First-principles data

ytterbium fluoride (YbF₃), slab cut parallel to the (010) plane, about 10 Å thick, with hydrogen in place of the outermost fluorine by DFT-PBEsol (remark: 4f levels left out) -> CBM depth below vacuum 3.84 eV
hexagonal KZnP [#194], (112̄0) surface plane, d_slab = 10.1 Å by DFT (LDA) -> CBM depth below vacuum 2.94 eV
monoclinic CsZnI₃ [#12], (001) surface plane, d_slab = 12.3 Å by DFT (r2SCAN) -> CBM depth below vacuum 2.02 eV
tetragonal Cs₅AgBr₄ [#139], (110) surface plane, d_slab = 7.2 Å by DFT-PBEsol -> CBM depth below vacuum 1.52 eV
Ga₃TeSeS, two-dimensional structure by r2SCAN+D4 (remark: doubtful) -> CBM depth below vacuum 3.53 eV
orthorhombic BaLaNO [#29], (010) surface plane, d_slab = 8.6 Å by r2SCAN+rVV10 -> CBM depth below vacuum 0.93 eV
monoclinic RbAgO₂ [#15], (100) surface plane, d_slab = 6.5 Å by DFT-PBEsol -> CBM depth below vacuum 1.83 eV
rhombohedral La₂GeI₂ [#166], two-dimensional structure, 1-layer-thick film by rev-vdW-DF2 -> CBM depth below vacuum 4.62 eV
monoclinic Sn₂SSe₃ [#8], two-dimensional structure, 1-layer-thick film by PBEsol+D3 (remark: doubtful) -> CBM depth below vacuum 5.28 eV
orthorhombic YMoO₃ [#62], (100) surface plane, d_slab = 11.8 Å by hybrid DFT (HSE06) (remark: not the ground state) -> CBM depth below vacuum 2.51 eV
rhombohedral Ba₄SiGe [#166], (112̄0) surface plane, d_slab = 11.1 Å by DFT (r2SCAN) -> CBM depth below vacuum 2.19 eV
monoclinic CsVCl₆ [#12], (010) surface plane, d_slab = 6.9 Å by hybrid DFT (HSE06) -> CBM depth below vacuum 5.76 eV
Ge6SnSe8 [R-3], sheet, 2 layers by DFT (r2SCAN) -> CBM depth below vacuum 4.76 eV
orthorhombic KGaH₂ [#63], (001) surface plane, d_slab = 4.5 Å by DFT-PBEsol -> CBM depth below vacuum 1.78 eV
tin sesquisulfide (Sn₂S₃), V_Sn× defect (6-fold site) in a sheet, 30-atom simulation cell by DFT (r2SCAN) (remark: doubtful) -> CBM depth below vacuum 4.52 eV
KNaTeBr6 [P312], (11-20) surface, 7.3 Å film by HISS -> CBM depth below vacuum 4.18 eV
orthorhombic AlSiP₃ [#62], (100) surface plane, d_slab = 8.8 Å by WC (remark: doubtful: the cells may differ in a second way, such as a distortion that only some of them made, so their differences needn't come from the stated change) -> CBM depth below vacuum 4.26 eV
rhombohedral CaZnSbH [#166], (112̄0) surface plane, d_slab = 8.6 Å by optB88-vdW -> CBM depth below vacuum 2.88 eV
InSb₂S₄F, Ge_Sb defect (5-fold site) in a sheet, substitution level 1/8 by DFT (r2SCAN) (remark: doubtful) -> CBM depth below vacuum 5.01 eV
K₂CuCoH₆, slab cut parallel to the (112̄0) plane, approximately 11 Å thick, indexed in the ordered unit cell, with Br on the outermost H sites by HISS -> CBM depth below vacuum 4.70 eV
orthorhombic IrAsTe [#29], (010) surface plane, d_slab = 12.3 Å by hybrid DFT (HSE06) -> CBM depth below vacuum 4.23 eV
monoclinic RbKBi₂O₄ [#5], (100) surface plane, d_slab = 16.3 Å by DFT (LDA) -> CBM depth below vacuum 3.47 eV
ZrS₂Br₂, Cl_Br defect in a sheet, 25% Cl-doped by WC (remark: doubtful: the result may have an error that comes from the set-up or the analysis) -> CBM depth below vacuum 4.62 eV
monoclinic InGa₂AsSb₂ [#8], (010) surface plane, d_slab = 4.3 Å by hybrid DFT (HSE06) -> CBM depth below vacuum 3.53 eV